DFT results

With DFT-PBEsol, we obtain for Ti2N (P-3m1) (on the lattice of Hf2N) (remark: doubtful: a control may not isolate what it is meant to, or may not be quite as described) a phonon contribution to the basal-plane electrical resistivity at 300 K of 98.75 μΩ-cm and a phonon-limited electrical resistivity ρc at 300 K of 55.56 μΩ-cm.